Crystal & Functional & Remark & Result \\
\hline
Cl on N's site beside Cl on N's site in free-standing monolayer h-BN & r²SCAN+rVV10 & not checked against measurements & formation energy when neutral (from Cl2 gas and N2 gas) 7.70 eV \\
adjacent substitutional niobium (on the tungsten site) and oxygen (on the selenium site) in free-standing monolayer 2H-WSe₂ & r²SCAN+rVV10 & not checked against measurements & formation energy when neutral (from bcc Nb, O2 gas, bcc W and solid Se) -2.93 eV \\
Cl on S's site beside Cl on S's site in the same plane in free-standing monolayer 2H-MoS₂ & r²SCAN+rVV10 & a lower bound, as the guest's own compounds aren't counted; not checked against measurements & formation energy when neutral (Mo-rich, with Cl from Cl2 gas) -1.11 eV; formation energy when neutral (S-rich, with Cl from Cl2 gas) 1.66 eV \\
La substitutional at the Mo site of freestanding single-layer 2H-MoSe₂ & rev-vdW-DF2 & not checked against measurements & formation energy when neutral (from double-hcp La and bcc Mo) 1.48 eV \\
Fe substituting for Zr in free-standing monolayer 1T-ZrS₂ & hybrid DFT (HSE06) & a hybrid suits the metal reservoir poorly; a lower bound, as the guest's own compounds aren't counted; not checked against measurements & formation energy when neutral (Zr-rich, with Fe from bcc Fe) 5.20 eV; formation energy when neutral (S-rich, with Fe from bcc Fe) -0.09 eV \\